[rev-vdW-DF2//r2SCAN+rVV10] bare (001) face of TiSi2 in the C54 structure (Strukturbericht notation), reaction C4H9S* + H2 → BuSH + H* at a full inhibitor layer of butanethiol (bound by BuSH → C4H9S* + H*; 5.1 per nm²), 1.57 nm² cell (remark: r2SCAN+rVV10 missed its lab check on layers' densities and losses; a higher saddle may lie on the way; the slab has a lower form): activation barrier (from the adsorbed state) = 0.80 eV, transition-state energy (relative to the separated reactants) = 0.76 eV
[ωB97M-V//r2SCAN+rVV10] non-crystalline HfO2 with 6.7 surface OH groups per square nanometer, reaction O-H* + CoCp(CO)2 → O-Co(CO)2* + CpH (CoCp(CO)2 = dicarbonyl(cyclopentadienyl)cobalt), 1.19 nm² cell (remark: r2SCAN+rVV10 missed its lab check on barriers; one patch of a glass that a learned potential made; other bonds change too; the saddle may be that of another motion): activation barrier (from the adsorbed state) = 2.12 eV, transition-state energy (relative to the separated reactants) = 1.12 eV